DFT results

formula	symmetry	method	average QTAIM atomic volume of U [Å³]	average QTAIM atomic volume of O [Å³]	average QTAIM atomic volume of H [Å³]	average QTAIM atomic volume of Br [Å³]
monoclinic UO2Br2·3H2O	P2_1/c	r2SCAN+rVV10	15.5	17.2	2.1	38.5